Gd7CoSc8O16 (space group R-3m) by HSE -> volume 17 Å^3/atom